{"compound": "bare TiN(100) compared with a-Si₃N₄ terminated by 4.3 NH₂ and 4.3 NH groups per nm²", "system": "initial uptake of RuO4 after the inhibitor trimethoxy(phenyl)silane (100 Pa; a layer with a one-molecule gap in each cell wherever it stays), precursor pressure at the surface 10 Pa", "method": "transition-state theory on optB88-vdW//r2SCAN+rVV10 (no better than guessing on published processes)", "remark": "r2SCAN+rVV10 missed its lab check on sticking probabilities; first steps on ideal surfaces, not a film's selectivity; one patch of a glass that a learned potential made; the limits are for a further step that takes 1 s or no time; the slab has a lower form; this approach missed its lab check on selectivity; uptake on TiN(100) may be too high", "lower limit of log10 of the uptake rate on TiN(100) over that on Si3N4 (350 °C)": 6.7, "upper limit of log10 of the uptake rate on TiN(100) over that on Si3N4 (350 °C)": 8.4}